{"formula": "Ru_Cu substitution at the (101)[010] STGB in θ-CuAl₂", "case": "with 1.08 solute atoms per square nanometre", "xc": "LAK + Landauer transport", "remark": "the same calculation in r2SCAN missed its lab check on pure metals' clean boundaries; a lower structure of the clean boundary exists; may not be converged", "additional specific resistance due to the solute [fΩ m²]": 0.103, "specific resistance (resistance × area) [fΩ m²]": 0.780, "average reflection probability R [%]": 42.7, "G/A (Landauer) [×10¹⁵ S/m²]": 0.5480}
{"formula": "wurtzite AlN", "sg": "P63mc", "case": "Mg on Al's site next to a vacancy of N, charge +2, atom: Mg with 3 N at 1.95 to 1.98 Å, part of the defect", "xc": "DFT-r2SCAN", "ground-state q_Bader(Mg) [e]": 1.58}
{"formula": "Si(100)-(2×1):H with one H on each dimer atom", "case": "etch step Cl2(g) → Cl (on its neighbour Si) + Cl (on the site's own Si), with the surface's Si-Si (the named bond) parted (the first reaction of Cl2 near the Si-Si dimer bond of (*Si)2(*SiH)SiH), surface unit cell of 1.18 nm²", "xc": "HSE06-D3(BJ)//r2SCAN+rVV10", "remark": "r2SCAN+rVV10 missed its lab check on barriers; another bond may react more easily", "energy barrier from the adsorbed state [eV]": 0.50, "energy of the TS referenced to the separated reactants [eV]": 0.27, "transition-state energy relative to the final state, ETS − EFS [eV]": 3.76, "maximum energy climb along the reaction path, from any state to a later one [eV]": 0.50}
{"formula": "tetragonal rutile tin dioxide", "case": "Y_Sn center, lowest formation energy configuration for each q", "xc": "DFT-HSE06", "remark": "not checked against measurements", "transition level ε(0/+) measured from the VBM [eV]": 0.31, "pressure coefficient of ε(+1/0) − EV [meV/GPa]": -4, "pressure coefficient of the depth of the (+1/0) charge transition level below the conduction band edge [meV/GPa]": 59}